DFT results

Within r2SCAN, Zr3GaC2 (P63/mmc) is found to have an E_surf for the lowest-energy termination of the most easily formed face in the C-rich limit of 1.85 J m⁻² and an electron work function for the energetically most favorable surface orientation and termination in the carbon-rich limit of 4.50 eV.